| formula | case | method | remark | log10 of the uptake rate ratio of Ru(0001) to HfO₂ at 150 °C | log10 of the uptake rate ratio of Ru(0001) to HfO₂ at 250 °C | log10 of the uptake rate ratio of Ru(0001) to HfO₂ at 350 °C |
|---|---|---|---|---|---|---|
| bare Ru(0001) surface relative to amorphous HfO₂ with 6.7 OH nm⁻² | initial uptake of dichlorobis(cyclopentadienyl)hafnium with no inhibitor, precursor at 10 Pa | transition-state theory on r²SCAN+rVV10 (no better than guessing on published processes) | this method missed its lab check on sticking probabilities; first steps on ideal surfaces, not a film's selectivity; one patch of a glass that a learned potential made; this approach missed its lab check on selectivity; uptake on Ru(0001) may be too high | 0.0 | 0.1 | 0.4 |